Computed values

## rhombohedral BeGe$_2$Te (R3m)
r2SCAN+rVV10 results
density: 5.16 g cm⁻³
energy relative to the most stable decomposition products: 115 meV atom⁻¹
atomization energy per atom: 3.74 eV atom⁻¹

## perovskite NaSbO$_3$ (Pnma)
r²SCAN results
density: 5.67 g cm⁻³
energy relative to the most stable decomposition products: 49 meV atom⁻¹
atomization energy per atom: 4.17 eV atom⁻¹
measured: NaSbO3 (R-3): density = 4.8 g/cm³ (powder, commercial grade, about 95% pure)